Calculated properties

r²SCAN gives cubic Cs₂F₃HfO₉Ta₃ (No. 198) (remark: with most of the surface rearranged) a weighted surface energy γ̄ (Wulff shape) of 0.70 J/m2, a percentage area of the main crystallographic form in the equilibrium habit of 96 %, an ECS flatness of 1, an elongation of the equilibrium crystal habit of 1, a sphericity of the equilibrium crystal shape of 0.92 and a formation energy ΔEf for a 5 nm crystallite of -3.194 eV atom⁻¹.
r²SCAN predicts that hexagonal BaO₃Ru (No. 187) has a weighted surface energy γ̄ (Wulff shape) of 0.72 J/m2, a percentage area of the main crystallographic form in the equilibrium habit of 71 %, an ECS flatness of 1, an elongation of the equilibrium crystal habit of 2.34, a sphericity of the equilibrium crystal shape of 0.85 and a formation energy ΔEf for a 5 nm crystallite of -1.926 eV atom⁻¹.
r²SCAN predicts that TaSbO4F2 (C2/m) has a weighted surface energy γ̄ (Wulff shape) of 0.47 J/m2, a percentage area of the main crystallographic form in the equilibrium habit of 51 %, an ECS flatness of 1.07, an elongation of the equilibrium crystal habit of 3.45, a sphericity of the equilibrium crystal shape of 0.75 and a formation energy ΔEf for a 5 nm crystallite of -2.411 eV atom⁻¹.
r²SCAN predicts that trigonal AuB₈BiHf₅ (No. 156) has a weighted surface energy γ̄ (Wulff shape) of 0.82 J/m2, a percentage area of the main crystallographic form in the equilibrium habit of 78 %, an ECS flatness of 6.39, an elongation of the equilibrium crystal habit of 1, a sphericity of the equilibrium crystal shape of 0.55 and a formation energy ΔEf for a 5 nm crystallite of -0.733 eV atom⁻¹.